Computed values

PBEsol (partly with r²SCAN force constants) + T-matrix and Boltzmann transport run on 4H-SiC (P6_3mc), Ni in an interstitial position, 4H, Q = +1, 1 unpaired e⁻, carrier–phonon scattering omitted, trace/3 of the tensor (remark: the same calculation in r2SCAN missed its lab check on dopants that give free carriers; the defect's scattering is probably a little low; leaves out scattering by the defect's spin or reorientation; rough, as it's largely extrapolated to long waves; rough, as its electronic state depends on the k-points; sensitive to a small gap between the defect's levels) finished: lattice part of the thermal conductivity at room temperature with 1 × 10²¹ defects per cm³ = 65.8 W m⁻¹ K⁻¹
HSE06 (partly with r²SCAN force constants) + T-matrix and Boltzmann transport run on rhombohedral GaInZnO4 (R3m), Y atom occupying an In lattice site, ordered model, charge q = 0, n_def = 1×10²⁰ cm⁻³ (remark: the same calculation in r2SCAN missed its lab check; the real, disordered material conducts heat much less well) finished: κ_L ∥ c at room temperature = 17.5 W m⁻¹ K⁻¹
HSE06 (partly with r²SCAN force constants) + T-matrix and Boltzmann transport run on wurtzite GaN (P6_3mc), Ta in an interstitial position, q = +3, without phonon-carrier scattering, orientational average (remark: the same calculation in r2SCAN missed its lab check on dopants that give free carriers; the defect's scattering is probably a little low; rough, as a distortion around the defect is nearly unstable) finished: lattice thermal conductivity at room temperature for a defect concentration of 1 × 10¹⁷ cm⁻³ = 235 W m⁻¹ K⁻¹, phonon thermal conductivity at room temperature and a defect density of 1 × 10¹⁸ cm⁻³ = 216 W m⁻¹ K⁻¹, lattice thermal conductivity at room temperature for a defect concentration of 1 × 10¹⁹ cm⁻³ = 142 W m⁻¹ K⁻¹, lattice thermal conductivity (LTC) with 1 × 10^20 defects/cm^3 at room temperature = 43.3 W m⁻¹ K⁻¹
HSE06 (partly with r²SCAN force constants) + T-matrix and Boltzmann transport run on cubic ZnSe, As atom occupying a Se lattice site, q = -1, without phonon-carrier scattering (remark: the same calculation in r2SCAN missed its lab check on dopants that give free carriers; the defect's scattering is probably a little low; the change in the bonds probably reaches beyond the atoms calculated) finished: lattice thermal conductivity at room temperature for a defect concentration of 1 × 10¹⁷ cm⁻³ = 17.5 W m⁻¹ K⁻¹, phonon thermal conductivity at room temperature and a defect density of 1 × 10¹⁸ cm⁻³ = 17.5 W m⁻¹ K⁻¹, lattice thermal conductivity at room temperature for a defect concentration of 1 × 10¹⁹ cm⁻³ = 17.4 W m⁻¹ K⁻¹, lattice thermal conductivity (LTC) with 1 × 10^20 defects/cm^3 at room temperature = 16.5 W m⁻¹ K⁻¹, lattice part of the thermal conductivity at room temperature with 1 × 10²¹ defects per cm³ = 12.5 W m⁻¹ K⁻¹
r²SCAN + T-matrix and Boltzmann transport run on alpha-Ga2O3 (R-3c), interstitial Ni, charge +2, 2 unpaired electrons, no free-carrier scattering, 1e20 defects/cm³, averaged over directions (remark: this method missed its lab check on dopants that give free carriers; the defect's scattering is probably a little low; leaves out scattering by the defect's spin or reorientation) finished: phonon thermal conductivity at room temperature with mean free paths limited to 20 nm by boundary scattering = 5.10 W m⁻¹ K⁻¹, phonon thermal conductivity at room temperature with mean free paths limited to 100 nm by boundary scattering = 7.54 W m⁻¹ K⁻¹, phonon thermal conductivity at room temperature with mean free paths limited to 1000 nm by boundary scattering = 11.1 W m⁻¹ K⁻¹
r²SCAN + T-matrix and Boltzmann transport run on diamond (C), substitutional Ir atom, q = -1, without phonon-carrier scattering (remark: this method missed its lab check on dopants that give free carriers; rough, as it's largely extrapolated to long waves) finished: lattice part of the thermal conductivity at room temperature with 1 × 10²¹ defects per cm³ = 68.5 W m⁻¹ K⁻¹
PBEsol (partly with r²SCAN force constants) + T-matrix and Boltzmann transport run on alpha-Al2O3 (R-3c), interstitial C, charge -2, no free-carrier scattering, 1e20 defects/cm³, averaged over directions (remark: the same calculation in r2SCAN missed its lab check on dopants that give free carriers; the defect's scattering is probably a little low) finished: phonon thermal conductivity at room temperature with mean free paths limited to 20 nm by boundary scattering = 9.90 W m⁻¹ K⁻¹, phonon thermal conductivity at room temperature with mean free paths limited to 100 nm by boundary scattering = 14.9 W m⁻¹ K⁻¹, phonon thermal conductivity at room temperature with mean free paths limited to 1000 nm by boundary scattering = 21.2 W m⁻¹ K⁻¹
r²SCAN + T-matrix and Boltzmann transport run on c-BP, N in an interstitial position, q = -1, without phonon-carrier scattering (remark: this method missed its lab check on dopants that give free carriers; may not be converged in the phonon mesh; rough, as an atom is too loosely held to be harmonic) finished: lattice thermal conductivity at room temperature for a defect concentration of 1 × 10¹⁷ cm⁻³ = 471 W m⁻¹ K⁻¹, phonon thermal conductivity at room temperature and a defect density of 1 × 10¹⁸ cm⁻³ = 462 W m⁻¹ K⁻¹, lattice thermal conductivity at room temperature for a defect concentration of 1 × 10¹⁹ cm⁻³ = 412 W m⁻¹ K⁻¹, lattice thermal conductivity (LTC) with 1 × 10^20 defects/cm^3 at room temperature = 253 W m⁻¹ K⁻¹, lattice part of the thermal conductivity at room temperature with 1 × 10²¹ defects per cm³ = 96.8 W m⁻¹ K⁻¹
r²SCAN + T-matrix and Boltzmann transport run on 2H-AlN, Au in an interstitial position, q = +1, defect density 1×10²⁰ cm⁻³, without phonon-carrier scattering, orientational average (remark: this method missed its lab check on dopants that give free carriers; the defect's scattering is probably a little low; rough, as an atom is too loosely held to be harmonic) finished: phonon thermal conductivity at room temperature with mean free paths limited to 20 nm by boundary scattering = 24.6 W m⁻¹ K⁻¹, phonon thermal conductivity at room temperature with mean free paths limited to 100 nm by boundary scattering = 45.0 W m⁻¹ K⁻¹, phonon thermal conductivity at room temperature with mean free paths limited to 1000 nm by boundary scattering = 63.0 W m⁻¹ K⁻¹
PBEsol (partly with r²SCAN force constants) + T-matrix and Boltzmann transport run on hexagonal InN, Fe in an interstitial position, charge state +2, 4 unpaired electrons, free-carrier scattering neglected, defect concentration 1 × 10²⁰ cm⁻³, directionally averaged (remark: the same calculation in r2SCAN missed its lab check on dopants that give free carriers; the defect's scattering is probably a little low; leaves out scattering by the defect's spin or reorientation; the host's gap nearly or wholly closes in this functional) finished: κ_L (300 K, massless defect, IFC perturbation only) = 52.9 W m⁻¹ K⁻¹
r²SCAN + T-matrix and Boltzmann transport run on cubic AlSb (F-43m), Mo atom occupying an Al lattice site, q = +1, 2S = 2, no scattering by free electrons or holes (remark: this method missed its lab check on dopants that give free carriers; the defect's scattering is probably a little low; leaves out scattering by the defect's spin or reorientation) finished: lattice thermal conductivity at room temperature for a defect concentration of 1 × 10¹⁷ cm⁻³ = 62.7 W m⁻¹ K⁻¹, phonon thermal conductivity at room temperature and a defect density of 1 × 10¹⁸ cm⁻³ = 61.5 W m⁻¹ K⁻¹, lattice thermal conductivity at room temperature for a defect concentration of 1 × 10¹⁹ cm⁻³ = 52.7 W m⁻¹ K⁻¹, lattice thermal conductivity (LTC) with 1 × 10^20 defects/cm^3 at room temperature = 28.5 W m⁻¹ K⁻¹, lattice part of the thermal conductivity at room temperature with 1 × 10²¹ defects per cm³ = 10.2 W m⁻¹ K⁻¹
HSE06 (partly with r²SCAN force constants) + T-matrix and Boltzmann transport run on β-Si3N4, Sr atom occupying a Si lattice site, 1E20 defects/cm3 of charge -2, Sr shifted off its lattice site (interstitial-like, adjacent vacancy), no phonon scattering by carriers, direction-averaged (remark: the same calculation in r2SCAN missed its lab check on dopants that give free carriers; the defect's scattering is probably a little low; this method makes the pure crystal's conductivity far too high) finished: κ_lat at room temperature with the defect modeled as a pure force-constant perturbation = 77.7 W m⁻¹ K⁻¹